DFT results

- am-In₂O₃, In atom (bonded to 6 O at 2.07 to 2.47 Å), defect-free, quenched sample 4: r²SCAN (remark: such values missed their lab check, which had only other elements; a learned potential made the glass) C_Q(¹¹⁵In) -296 MHz, electric field gradient asymmetry parameter 0.62
- Si(110) with an overlayer of SiO₂, Si atom (bonded to 3 O at 1.61 to 1.64 Å and 1 Si at 2.31 Å; 1.5 Å from the defect's centre; 2.1 Å into the amorphous SiO2 from the interface) at an O vacancy (charge 0; 2.5 Å into the amorphous SiO2 from the interface) in a stack: r2SCAN ΔSCF on HSE06 geometries (remark: atoms' shifts narrowly missed their lab check; one small model of the interface; the frozen core made Si's shifts 12% too large in test molecules; includes this model's interface dipole) binding-energy shift of the Si 2p photoemission line from its mean position in the defect-free Si interior 2.62 eV
- antipolar orthorhombic (Pbca) HfO₂ with Y on 6.25% of cation sites, compensating vacancies on 1.56% and uncompensated vacancies on 3.12% of O sites, stress-free, one quasi-random Hf30Y2O61 cell: GGA-PBEsol (remark: not checked against measurements; an electronic state is unsure) energy difference from the polar Pca2_1 phase, E − E(Pca2_1) -3.8 meV per formula unit
- the gas-phase dissociative electron attachment e⁻ + SiMe(NHMe) → Si(NHMe) + CH3⁻: PBE0-D3(BJ)//ωB97X-D3(BJ) (remark: not checked against measurements) thermochemical threshold at 0 K 3.09 eV
- In-Ga-Zn oxide (amorphous, 4:2:3 metal atomic ratio), O atom (bonded to 3 In and 1 Zn; 3.03 Å from the defect) at an O vacancy holding one H (charge +1; as H on metal; the missing O was bonded to 3 In and 1 Zn; nearest metals In at 1.9 Å, Zn at 2.0 Å, In at 2.5 Å, In at 3.1 Å and Zn at 3.5 Å): r²SCAN (remark: not checked against measurements; a learned potential made the glass; without the cell's charged background, about 0.2 eV higher per unit of positive charge; with the core hole its sign may differ) O 1s binding energy shift in the initial-state approximation, relative to the O mean in the pristine film -0.27 eV, initial-state oxygen 1s core-electron binding energy minus that of the same atom without the defect 0.09 eV
- m-HfO₂(001) on a-SiO₂, O atom (bonded to 1 Si at 1.63 Å and 1 Hf at 1.99 Å with an angle of 103°; 2.2 Å from the defect's centre; 0.5 Å into the amorphous SiO2 from the interface) at interstitial H (charge -1; 1.3 Å into the amorphous SiO2 from the interface) in a stack: r2SCAN ΔSCF on HSE06 geometries (remark: atoms' shifts narrowly missed their lab check; one small model of the interface; not converged with the cell's size) change in the same atom's O 1s binding energy on introducing the defect -3.16 eV
- diamond cubic elemental silicon, Inᵢ, in the lowest form on its migration path: GGA-PBEsol (remark: a rival form or path lies close; the same calculation in r2SCAN missed its lab check) lowest principal value of the force dipole tensor at defect charge q = +1, Fermi level at the top of the valence band (positive when it dilates the crystal) 8.7 eV, intermediate principal component of the defect elastic dipole in charge state +1, Fermi energy at the valence-band maximum, positive for a defect that expands the host 8.7 eV, maximum principal elastic dipole, charge +1, E_F − E_VBM = 0 (positive for expansion) 16.8 eV
- surface reaction BHF_ads → BH_ads + F_ads on single-crystal Mo(110): rev-vdW-DF2 (remark: not checked against measurements) reaction energy with each species adsorbed separately 0.13 eV